Calculated properties

NbPd5Zn (P4/mmm)
functional: DFT (LDA)
energy of formation: -0.40 eV per atom

SrPdGa3 (I4mm)
functional: PET-OMat-S (machine-learned potential)
shear modulus (Hill average): 23.87 GPa
Young's modulus (Hill average): 63.47 GPa
elastic constant C11: 94.99 GPa
elastic constant C12: 33.37 GPa
elastic constant C13: 51.58 GPa
elastic constant C33: 99.37 GPa

tetragonal potassium metaniobate, -2% strain applied along the [001] axis
functional: DFT-HSE06
calculated band gap: 2.93 eV

MgInIBrCl (Pmmm)
functional: DFT-r2SCAN
calculated band gap: 2.55 eV

Mn2PtNi9 (P-3m1)
functional: PET-OMat-S (machine-learned potential)
transverse speed of sound in a polycrystal: 2.953 km/s
elastic Debye temperature: 433.9 K

dipotassium polonide (I4/mmm)
functional: DFT-HSE06
calculated band gap: 2.32 eV

magnesium metasilicate (P21/m)
functional: QSGW
calculated smallest direct gap: 9.530 eV
experiment: MgSiO3 (enstatite, Pbca): band gap = 8.8 eV (300 K, normal-incidence specular reflectance)

In5P4Sb (Cm)
functional: MACE-MPA-0 (machine-learned potential)
shear modulus (Hill average): 24.62 GPa
Young's modulus (Hill average): 65.02 GPa
Poisson's ratio (Hill average): 0.321
Vickers hardness (empirical estimate): 3.717 GPa
longitudinal speed of sound in a polycrystal: 4.396 km/s
transverse speed of sound in a polycrystal: 2.259 km/s

ScInN2 (P-4m2)
functional: HSE06+BSE
refractive index at 589 nm with excitons: 2.808

Hf4PdAg (Cmmm)
functional: r2SCAN+SOC
energy of formation: -0.30 eV per atom

Co2Ni3Ag (P4/mmm), biaxial ε∥ = -0.75%, (001) plane
functional: DFT-r2SCAN
strain normal to the (001) plane: 0.967 %

GeSi7 (P-4m2), -3% uniaxial strain along [001]
functional: DFT-HSE06
calculated band gap: 0.67 eV